cleavage of the Y–O bond of Y(OH)<sub>2</sub>(H<sub>2</sub>O)–OSi(OH)<sub>3</sub>, a molecular model of yttrium silicate, by H<sub>2</sub>O<sub>2</sub> in aqueous solution with retention of the O–O linkage, 3 further explicit waters, etchant at 1 mol/L, a path on which the metal first binds the new group / ωB97M-V/SMD//B3LYP-D4 (remark: this method missed its lab check; includes the metal's uptake of water; the metal may hold too few waters; forms with a further bridge, which can be much lower, were left out) / electronic energy of the entrance-channel complex relative to the separated-reactant asymptote: -116.5 kJ mol⁻¹ / ΔE‡_el (separated reactants → TS1, Y-O bond formation): -98.3 kJ mol⁻¹ / electronic energy ΔE of intermediate 1 (bond unbroken, new ligand other than H₂O on the metal centre) with respect to the free reactants: -111.5 kJ mol⁻¹ / ΔE(TS2, 2 H transfers) relative to separated reactants: -84.4 kJ mol⁻¹ / electronic energy, with respect to the isolated reactants, of the second intermediate with the bond unbroken and a new group other than H2O bound to the metal centre: -135.3 kJ mol⁻¹ / TS3 electronic energy relative to the sum of the isolated reactant energies (2-fold H transfer): -88.1 kJ mol⁻¹
Si-Ge bond breaking by HF<sub>2</sub>⁻(aq) in SiGe modeled as a Si(GeH<sub>3</sub>)<sub>3</sub>-GeH<sub>3</sub> cluster, 3 further explicit waters, etchant at 1 mol/L, associative path / ωB97M-V/SMD//B3LYP-D4 (remark: this method missed its lab check) / electronic energy of the entrance-channel complex relative to the separated-reactant asymptote: -25.5 kJ mol⁻¹ / electronic energy of the first transition structure (Si–F formation accompanied by 2 H transfers) measured from the reactants at infinite separation: 11.5 kJ mol⁻¹ / first-intermediate (adduct) electronic energy relative to the free reactants: 8.9 kJ mol⁻¹ / electronic energy of the second saddle point (Si-Ge breaking) relative to the separated-reactant asymptote: 44.0 kJ mol⁻¹ / electronic energy of IM2 (bond cleaved, new group attached to the centre) with respect to the isolated reactants: 38.0 kJ mol⁻¹ / electronic energy of the third saddle point (H transfer) relative to the separated-reactant limit: 46.3 kJ mol⁻¹